DFT results

Nb2Ru3IrCo2 (Pmm2), at 5 GPa
functional: r2SCAN
V/N: 13 Å³ per atom

ZrTi2SnS8 (P3m1)
functional: r2SCAN+rVV10
V/N: 21 Å³ per atom

tetragonal Ti4CoCu (P4/mmm, No. 123), biaxial ε_∥ = +0.5%, (110) plane
functional: PET-OMat-S (machine-learned potential)
V/N: 15 Å³ per atom

D03-ordered Fe3Al, ε_[111] = -1.2%, uniaxial
functional: r2SCAN
remark: doubtful
V/N: 12 Å³ per atom